First-principles data

- ordered Hg₀.₈Cd₀.₂Te₀.₂Se₀.₈ (R3m), (112̄0) face, slab: large: the study of adsorption in HSE06 (starting from r²SCAN+rVV10's structures) adsorption energy E_ads of CO calculated with the HSE06 hybrid functional -0.15 eV
- L12 CrPd₃ (Pm3̄m), (100) face: r²SCAN surface energy 1.79 J/m2
- Ag₂ZnIn₂S₅ (Cm), Li_Zn center: r²SCAN, against HSE06's band edges acceptor ionisation energy (EA − EV) 0.13 eV, deepest defect transition level, from the nearer of the VBM and CBM 0.13 eV
- chalcopyrite CuAlSe₂: r²SCAN lowest antisite pair formation energy 1.25 eV
- MgGa2SnN4 (Pc): HSE06 computed direct band gap 2.55 eV, bandgap calculated with spin–orbit coupling (SOC) 2.54 eV
- Bi2AsS2 (C2/m): HSE06 computed direct band gap 0.68 eV
- rutile-type IrO₂, (210) face: r²SCAN E_vac − EF 5.73 eV
- Nb₅B₆ (Cmmm), dilute Sn dopant: r²SCAN solution enthalpy ΔH_sol of tin 3.65 eV, enthalpy of solution of Sn at saturation 3.65 eV, Sn solute misfit volume ΔV 2.4 Å3
- AgCd₂AlTe₄ (I4̄2m): evGW0 from r²SCAN lowest direct quasiparticle bandgap at the evGW₀ level 2.12 eV
- Sr₂₄NbV₁₅O₆₄ (R3m): r²SCAN net spin moment 0.00 μ_B/atom
- Ni₆InTe₂ (I4mm): a calculation of the electrons' pair interaction (RPA screening on LDA's bands) electron-electron repulsion parameter μ 0.29
- SrZrSe₃ (Pnma), (001) face: r²SCAN+rVV10 surface energy 0.59 J/m2
- CaZn₅ (P6/mmm): r²SCAN+rVV10 volume 16.8 A^3/atom
- Rb₁₆K₇CuRh₈Cl₄₈ (Cm): HSEsol mass per unit volume 2.77 g cm⁻³, E_hull (compound itself excluded from the hull) 11 meV atom⁻¹
- D03 Fe₃Ga, neutral V_Fe center, Fe-rich: r²SCAN E_form 0.30 eV
- ZnAlAsSe (Pmm2): r²SCAN+rVV10 hydrogenic donor ionization energy ED 26.6 meV, donor Bohr radius 26.6 angstrom, static dielectric constant for point-charge screening 10.1
- CuZn₂AlSe₄ (I4̄): r²SCAN+rVV10 volume 21.9 A^3/atom
- HfCoGa (P6̄2m): r²SCAN rms Fermi velocity 2.60 10⁵ m/s, ωp,a 2.20 eV, ωp,b 2.20 eV, ħω_p,c 3.26 eV
- TaSb₇F₄₀ (P1̄), (11̄0) face: r²SCAN+rVV10 surface energy 0.16 J/m2
- LuNi4As2 (P42/mnm): r²SCAN volume 13.5 A^3/atom
- Sr2CeIrO6 (P21/c), (001) surface: r²SCAN hydrogen adsorption energy calculated with the r²SCAN functional -0.651 eV, ΔE_ads(CO) at the r²SCAN level -2.83 eV, atomic hydrogen adsorption energy minus CO adsorption energy from the r²SCAN meta-GGA 2.18 eV
- CaGa₅ (P6/mmm), (213̄0) face: LDA surface energy 0.60 J/m2
- Ca₃Fe₄V₆O₂₄ (P1̄): r²SCAN maximum on-site magnetic moment 3.86 Bohr magnetons, volume magnetization μ0M 0.00 T, energy of the lowest non-ferromagnetic order relative to the ferromagnetic state -18 meV per magnetic atom
- Zr₂Hg₃In₃ (Pmmm): r²SCAN+rVV10 elongation of the Wulff shape 1.01, flatness of the equilibrium crystal shape 1, surface energy weighted by Wulff facet area fractions 1.26 J/m2, energy of formation of a 5 nm nanocrystal -0.110 eV atom⁻¹, sphericity (Wulff construction) 0.95
- Mg₂VO₄ (I4/mmm): r²SCAN+U volume 10.7 A^3/atom
- YTaPt₆ (P4/mmm), Siᵢ center: r²SCAN interstitial silicon binding energy -1.62 eV, volume change on inserting one Si atom 25.2 Å3, change in total cell magnetisation on addition of one silicon atom 0.00 Bohr magnetons
- Ba3MgSb2O9 (P63/mmc): r²SCAN+rVV10 net spin moment 0.00 μ_B/atom
- η-TiNi₃ (P6₃/mmc), (0001) face: RPBE N adsorption energy (RPBE) -0.14 eV
- Ba₂BiInS₅ (Cmc2₁): HSE06 with spin-orbit coupling computed band gap 2.05 eV [experiment: optical gap 1.55 eV (powder, 298 K, diffuse reflectance)]
- HoIn (Pm3̄m), (221) face: r²SCAN surface energy 1.06 J/m2
- Nb₁₆H (P4̄m2), no spin: r²SCAN volume 17.2 A^3/atom
- Sn₅Te₆ (C2/m): r²SCAN net spin moment 0.00 μ_B/atom